monoclinic Sr2FeAl3O8 in P21, No. 4
functional: r2SCAN+U
bulk modulus: 77 GPa

orthorhombic Hf3Si in Cmcm, No. 63, ISPIN = 1
functional: DFT-r2SCAN
density: 11.73 g/cm³
cohesive energy: 6.45 eV/atom
states at Fermi level: 0.707 per eV per atom

Zn4Te3Se in P-43m, Bi on Te's site
functional: r2SCAN+rVV10, against HSE06's band edges
defect's acceptor level, above the valence-band top: 0.73 eV
defect's deepest level, from the nearer band edge: 0.73 eV

C15 GdRh2, (210) slab
functional: DFT-r2SCAN
surface energy: 1.93 J/m2

trigonal strontium zinc tantalate in P-3m1, No. 164
functional: DFT-r2SCAN
net magnetic moment: 0.00 μB/atom

NiZnGa in I4/mmm, (001) surface, no spin
functional: r2SCAN+rVV10
work function: 3.64 eV

orthorhombic ScCoB4 in Pbam, No. 55
functional: DFT-r2SCAN
volume: 8.6 Å³/atom

orthorhombic GdClF2 in Cmcm, No. 63
functional: r2SCAN+U ΔSCF, scaled to measurement
estimated energy of Ce³⁺'s lowest 4f-5d absorption: 4.65 eV

pyrochlore La2Hf2O7 in Fd-3m, (211) surface
functional: r2SCAN+rVV10
semilocal electron affinity: 0.91 eV
semilocal ionisation energy: 5.66 eV

tetragonal NaAlSe2 in I4/mcm, No. 140, (100) slab
functional: DFT-r2SCAN
remark: on (100), nearest to Al and Se
barrier to splitting gaseous H2 in r2SCAN: 1.999 eV
transition-state energy for splitting H2 in r2SCAN: 2.00 eV

half-Heusler NbCoSb
functional: DFT-r2SCAN
volume: 17.5 Å³/atom

cubic UNiOs2 in Fm-3m, No. 225
functional: DFT-r2SCAN
volume: 15.9 Å³/atom

Ba2Sr2Au3 in Cmcm
functional: DFT-r2SCAN
formation energy: -0.68 eV/atom

Cu2MoBr6 in R-3
functional: r2SCAN+rVV10
volume: 25.4 Å³/atom

CaTeO4 in Pbcn
functional: DFT-HSE06
calculated least direct gap: 4.35 eV
calculated band gap with spin-orbit coupling: 4.36 eV

tetragonal V7Sn in I4/mmm, No. 139
functional: DFT-PBEsol
net magnetic moment: 0.00 μB/atom